Computed values

Crystal & Space group & Case & Theory & Remark & Result \\
\hline
Sn2GeC5 & Imm2 & - & SevenNet-l3i5 (machine-learned potential) & doubtful: it relaxed to a cell whose proportions differ from the given one's by over 8% & enthalpy of formation 0.96 eV/atom \\
NbCu$_{7}$ & #225 & under biaxial strain of -0.8% in the (001) plane & PBEsol & - & calculated bandgap energy 0.00 eV \\
Fe$_{3}$Pt$_{2}$Pd$_{3}$ & #115 & under biaxial strain of +3% in the (001) plane & PBEsol & - & volume per atom 14.0 Å^3/atom \\
CaIn$_{2}$BaCl$_{6}$ & #146 & - & PET-OMAD-S (machine-learned potential) & - & softest optical mode frequency at q = 0 (negative if unstable) 44.69 cm⁻¹ \\
ScMnCl$_{5}$ & #15 & ferromagnetic alignment & HSEsol & - & maximum site-projected spin moment 4.275 μ_B \\
Ga$_{7}$N$_{2}$As$_{3}$Sb$_{2}$ & #160 & under an applied pressure of 2 GPa & r2SCAN & - & volumetric change -2.574 % \\
Rb$_{2}$GeBr$_{3}$Cl$_{2}$I & #8 & - & PET-OMat-S (machine-learned potential) & without LO-TO splitting & maximum zone-center phonon frequency (no LO-TO splitting) 268 cm⁻¹ \\
Al$_{2}$Se$_{3}$S$_{2}$ & #8 & - & HSE06 & - & volume per atom 24.3 Å^3/atom \\
Co$_{3}$Pd$_{2}$ & #166 & FM ordering & r2SCAN & - & enthalpy of formation 0.08 eV/atom \\
PbCuAsS$_{4}$ & #5 & - & PBEsol & - & calculated bandgap energy 0.00 eV \\
Ca$_{2}$LaPt$_{2}$PdGa$_{3}$ & #38 & - & PET-OMat-S (machine-learned potential) & - & enthalpy of formation -0.86 eV/atom \\
CsHgNO3Cl2 & P63/mmc & +1% biaxial strain in the (10-10) plane, other dimensions held & PBEsol & - & strain energy per atom 0.021 meV/atom; mean in-plane stress σ$_{∥}$ (positive = tensile) 0.279 GPa \\
HfZrTiO$_{6}$ & #107 & - & r2SCAN+rVV10 & doubtful & electron effective mass 1.98 m0 \\
Rb$_{2}$SBr$_{4}$ & #139 & - & PBEsol+D3 & - & hole eff. mass (directional harmonic avg.) 4.707 m0 \\
PbHg3SSe3 & P3m1 & -1.5% biaxial strain in the (0001) plane & HSE06 & - & calculated direct band gap 0.720 eV; strain energy per atom 3.095 meV/atom; mean in-plane stress σ$_{∥}$ (positive = tensile) -1.218 GPa \\
PuI$_{3}$ (plutonium(III) iodide) & - & two-dimensional crystal & BLYP+U & - & maximum site-projected spin moment 5.122 μ_B \\